Computed values

AlB4Mn5 [Pmmm]
functional: r²SCAN
volumetric mass density: 5.93 g cm⁻³
energy relative to competing phases: 88 meV per atom
atomization energy per atom: 4.80 eV/atom
N(E_F): 0.38 per eV per atom